DFT results

crystal	space group	method	mixing enthalpy with respect to P3m1 GaAl3N4 and P3m1 InAl3N4 [meV per atom]
InGa2Al9N12 (indium gallium aluminum nitride)	P31m, no. 157	GGA-PBEsol	-4.864